Simulation summary

crystal; system; method; remark; harmonic free energy of adsorption at 10 Pa (200 °C) [eV]; harmonic free energy of adsorption at 10 Pa (300 °C) [eV]; harmonic free energy of adsorption at 10 Pa (400 °C) [eV]
Al(Me-amd)Cl2* on Al-terminated NiAl(100); Me-amd: N,N'-dimethylacetamidinate; rev-vdW-DF2; this method missed its lab check on binding energies; -1.79; -1.43; -1.07